r2SCAN+rVV10 run on bare W(110), Mo(CO)6 adsorbed on a full inhibitor layer of benzotriazole (bound by benzotriazole → C6H5N3*; 2.0 per nm²), 1.48 nm² cell finished: d_min(O_molecule–W_surface) = 2.21 angstrom, vertical position of the precursor's Mo atom relative to the topmost non-hydrogen atom of the unperturbed layer, positive above = 1.5 angstrom, net QTAIM (Bader) charge of the adsorbed species = -0.28 e
r2SCAN+rVV10 run on amorphous WO3 with 4.1 OH per nm² (a model of tungsten's native oxide), ethanol adsorbed, 1.46 nm² cell (remark: one patch of a glass that a learned potential made) finished: d_min(O_molecule–W_surface) = 2.21 angstrom, d_min(H_molecule–O_surface) = 1.60 angstrom, relative lengthening of the molecule's most elongated O-H bond upon adsorption = 3 %, net QTAIM (Bader) charge of the adsorbed species = 0.09 e